DFT results

When ordered CsNa0.5Li0.5Te0.75Se0.25 in Fmm2 is calculated with DFT-LDA, the energy of mixing ΔE_mix (reference states: Cs2NaLiTe2 and Cs2NaLiSe2, both in space group P-4m2) is 7.804 meV per atom and the reciprocal of the direction-averaged inverse hole effective mass is 0.794 m₀.